An O atom (bonded to 3 In and 1 Zn; 2.61 Å from the defect) at an O vacancy holding one H (charge +1; as H on metal; the missing O was bonded to 2 In and 1 Ga; nearest metals Ga at 1.9 Å, In at 2.3 Å, In at 2.6 Å, Zn at 2.8 Å and In at 3.1 Å) in a-InGaZnO4 (cooling rate 270 K/ps) was studied in r²SCAN (remark: such values missed their lab check; a learned potential made the glass; the sign means little, as η is near 1), where its NQCC C_Q for ¹⁷O equals -2.59 MHz and its EFG asymmetry parameter η equals 0.94.